1. Ag$_{2}$SiTe$_{3}$ (space group Cmc2$_{1}$, no. 36), temperature: 300: Boltzmann equation in r2SCAN+rVV10 average lattice thermal conductivity at 300 K from the Boltzmann transport equation with r2SCAN 0.57 W/m-K, smallest principal value of the lattice thermal conductivity tensor at 300 K from the Boltzmann transport equation with r²SCAN 0.55 W/m-K, κ$_{L}$,max/κ$_{L}$,min at 300 K (r2SCAN, BTE) 1.08, average frequency-normalised phonon linewidth at 300 K (Boltzmann transport, r2SCAN) 6.39 %, relative coherence contribution to the lattice thermal conductivity at 300 K (BTE, r2SCAN) 16.74 %
2. Zn$_{2}$BeO$_{3}$ (space group Imm2, no. 44): r2SCAN with independent particles and HSE06's gap, at 589 nm birefringence Δn at 589 nm for a photon energy below the direct gap 0.026, n at 589 nm (for ħω < direct E$_{g}$) 1.89
3. YSF (space group P$\bar{6}$m2, no. 187), temperature: 300, grain: 20: Boltzmann equation in r2SCAN average lattice thermal conductivity at 300 K from the Boltzmann transport equation with r2SCAN 7.39 W/m-K, smallest principal value of the lattice thermal conductivity tensor at 300 K from the Boltzmann transport equation with r²SCAN 7.26 W/m-K, κ$_{L}$,max/κ$_{L}$,min at 300 K (r2SCAN, BTE) 1.05, average frequency-normalised phonon linewidth at 300 K (Boltzmann transport, r2SCAN) 2.00 %, relative coherence contribution to the lattice thermal conductivity at 300 K (BTE, r2SCAN) 2.00 %, average lattice thermal conductivity at 300 K for a grain size of 20 nm (r2SCAN) 3.7 W/m-K
4. PbSe$_{3}$ (space group P2$_{1}$/m, no. 11): DEVSIM and ngspice, from AMSET on HSE06's bands (remark: with a gap too narrow to bar tunnelling) t$_{pd}$ per RO stage 4.3 ps, E$_{cycle}$ per RO stage 2.56 fJ
5. Tl$_{4}$Ca$_{3}$O$_{9}$ (space group C2/m, no. 12): r2SCAN+rVV10 shear modulus G 46 GPa, Young modulus 122 GPa
6. CsSnBi (space group P$\bar{4}$m2, no. 115): r²SCAN density ρ 5.81 g/cm3, ΔE vs. competing phases 7 meV/atom, E$_{coh}$ per atom 2.45 eV per atom
7. Cr2ZrVO6 (space group R3): r²SCAN volume per atom 10.6 Å³/atom
8. (SF$_{3}$)(BF$_{4}$) (space group P3, no. 143): BSE on r2SCAN sulfur K-edge XANES linear dichroic signal 2.11 Mb, BSE core-exciton binding energy of the first S K-edge peak 7.7 eV
9. YNiAl$_{2}$ (space group Cmcm, no. 63): r²SCAN total magnetic moment per atom 0.00 μ_B/atom
10. AgCd$_{2}$AlSe$_{4}$ (space group I$\bar{4}$2m, no. 121): r2SCAN+rVV10 total magnetic moment per atom 0.00 μ_B/atom
11. NaCaLaZn$_{3}$O$_{6}$ (space group P2$_{1}$2$_{1}$2$_{1}$, no. 19): HSE computed direct gap E$_{g}$^dir 3.81 eV
12. LiAgHg$_{2}$CdTe$_{4}$ (space group P$\bar{4}$2m, no. 111): r2SCAN+rVV10 shear modulus G 13 GPa, Young modulus 36 GPa
13. MgPtS3 (space group R-3): r2SCAN+rVV10 density ρ 5.65 g/cm3, ΔE vs. competing phases 132 meV/atom, E$_{coh}$ per atom 4.25 eV per atom
14. AlSb (space group F-43m), carriers: holes: PBEsol, with the gap widened to HSE06's ion-clamped dielectric constant (E$_{g}$ increased to the HSE06 value) 10.5, static dielectric constant with the band gap corrected to the HSE06 value 11.8
15. AgO (space group P42/mmc), double counting: following, kelvin: 600: r2SCAN+DMFT at 600 K spectral weight on magnetic ions normalised to the total at the poorer edge of the DMFT energy gap, assigned 0 if there is no gap or a broad band sets it 0.00 %
16. As$_{4}$S$_{4}$ (space group C2/c, no. 15): HSE computed direct gap E$_{g}$^dir 2.53 eV
17. Gd2CrTaO7 (space group Imma): r2SCAN+U (remark: the magnetic order is undecided) total magnetic moment per atom 0.91 μ_B/atom
18. Ta$_{6}$O$_{7}$ (space group Fm$\bar{3}$m, no. 225): r²SCAN heat of formation -2.23 eV per atom
19. Li$_{2}$SrCaCu$_{2}$Si$_{2}$S$_{8}$ (space group P1, no. 1): r²SCAN heat of formation -1.27 eV per atom
20. SnGeTe$_{2}$ (space group Cc, no. 9): r²SCAN total magnetic moment per atom 0.00 μ_B/atom
21. Ca3Al6N8 (space group Pbam): r²SCAN shear modulus G 95 GPa, Young modulus 233 GPa
22. Ni$_{2}$Cu$_{3}$Zn$_{4}$Ga (space group P4/mmm, no. 123): r²SCAN total magnetic moment per atom 0.00 μ_B/atom
23. ZnGaPS (space group P3m1), temperature: 300, grain: 20: Boltzmann equation in r2SCAN average lattice thermal conductivity at 300 K from the Boltzmann transport equation with r2SCAN 29.32 W/m-K, smallest principal value of the lattice thermal conductivity tensor at 300 K from the Boltzmann transport equation with r²SCAN 25.37 W/m-K, κ$_{L}$,max/κ$_{L}$,min at 300 K (r2SCAN, BTE) 1.23, average frequency-normalised phonon linewidth at 300 K (Boltzmann transport, r2SCAN) 1.29 %, relative coherence contribution to the lattice thermal conductivity at 300 K (BTE, r2SCAN) 0.94 %, average lattice thermal conductivity at 300 K for a grain size of 20 nm (r2SCAN) 4.03 W/m-K
24. Zn$_{2}$SiS$_{2}$ (space group Pmn2$_{1}$, no. 31): r²SCAN volume per atom 19.7 Å³/atom